Crystal  Case  Functional  Remark  Magnitude of the difference between its faces' vacuum levels [eV]  Change in ionisation energy from the bare film (from the bulk band edge, mean of both faces) [eV]
Pca2_1 Hf0.5Zr0.5O2 (110) slab in vacuum (8 cation layers)  polar axis c, Hf and Zr in alternate planes, with 3 × (O replaced by NH) on each face per 37 Å² cell  HSE06 on r²SCAN+rVV10 geometries  not checked against measurements; sensitive to the arrangement of H  0.00  0.04